First-principles data

1. amorphous InGaZnO4 cooled from the melt at 3 K/ps, In atom (with a share of the trapped electrons; neighbours O at 2.13, 2.15 and 2.16 Å; nearest metal Ga at 2.60 Å; 2.11 Å from the defect) at an O vacancy holding one H (charge -1; as H on metal; the missing O was bonded to 1 Ga and 3 Zn; nearest metals Zn at 2.0 Å, Ga at 2.0 Å, In at 2.1 Å, Zn at 2.8 Å and Ga at 2.9 Å): HSE06 ΔSCF on r2SCAN geometries (remark: not checked against measurements; a learned potential made the glass; metals trap two of the electrons, and in HSE06 such forms are almost never as stable as charge +1; without the cell's charged background, about 0.2 eV higher per unit of positive charge) core-level In 3d binding-energy shift (relative to its element's mean in the defect-free film) -0.07 eV